r2SCAN predicts that Ca₅CuZn₄ in P4/mmm has an interband ε2 (0.5 eV) of 48, an interband ε2 (0.75 eV) of 15, an interband ε2 (1 eV) of 6.9, an interband ε2 (1.25 eV) of 4.7, an interband ε2 (1.5 eV) of 4.1 and an interband ε2 (2 eV) of 5.7.

r2SCAN predicts that ScMgRh in I4mm has a wavelength (dip in reflectance) of 460 nm and a reflectance (dip in reflectance) of 41 %.